First-principles data

| Crystal | Symmetry | Functional | Result | observed |
|---|---|---|---|---|
| TaO2I | Cmcm | HSE06 | magnetization M 0.00 μB/atom | - |
| NiRh | I4_1/amd | r2SCAN | ΔEf 0.03 eV atom⁻¹ | - |
| CoMnN2 | I-42d | r2SCAN | shear modulus 59 GPa; tensile modulus 158 GPa | - |
| CaAl2Se4 | Cccm | r2SCAN+rVV10 | mass per unit volume 3.90 g/cc; decomposition energy (negative if stable) 6 meV atom⁻¹; energy of cohesion 4.32 eV atom⁻¹ | - |
| Cs3NiO2(O2)2 | P-1 | r2SCAN | mean atomic volume 22.6 Å³ per atom | - |
| Ni10Bi11 | C2/m | r2SCAN+rVV10 | theoretical bandgap energy 0.00 eV | - |
| Hg2Ni2OF6 | Fd-3m | r2SCAN+U+rVV10 | ΔEf -1.84 eV atom⁻¹ | - |
| ordered LuOI0.5Br0.5 | Pmma | the Bethe-Salpeter equation (on r2SCAN's bands) | lowest singlet exciton binding energy from the Bethe–Salpeter equation 0.543 eV; energy of the first bright exciton relative to the lowest singlet exciton 13 meV; energy difference ΔE between the first non-dark singlet state and the lowest singlet state 0.000 meV; total oscillator strength of the lowest bright exciton 0.19 per nm³; first bright exciton's oscillator strength in its most strongly absorbed polarisation 0.6 per nm³; ΔEST 213.5 meV | - |
| MnI2 | Pbcn | r2SCAN+U+rVV10 | mass per unit volume 5.19 g/cc | MnI2 (CdI2 type, P-3m1): density = 5.04 g/cm³ (from neutron lattice constants) |
| HoTaOs2 | Fm-3m | PBE | B0 209 GPa | - |
| RbRuTeO6 | Imma | r2SCAN | mass per unit volume 5.25 g/cc; decomposition energy (negative if stable) -16 meV atom⁻¹; energy of cohesion 4.23 eV atom⁻¹ | - |
| Zr2Nb3Si4 | P4_12_12 | r2SCAN | magnetization M 0.00 μB/atom | - |